## α-GaN, aluminum–lithium defect pair ($\mathrm{Al_{Ga}}$–$\mathrm{Li_{Ga}}$), charge -1, spin 1/2, about C1 symmetry, nucleus: N with 3 Ga at 1.94 Å, with the most spin
HSE06 results
principal component of A(¹⁴N) with the smallest absolute value: -6.52 MHz
nitrogen-14 hyperfine interaction tensor eigenvalue with the middle absolute value: -6.53 MHz
¹⁴N hyperfine A-tensor eigenvalue with the largest absolute value: 103 MHz
core polarisation term of the ¹⁴N isotropic HFCC: -37.1 MHz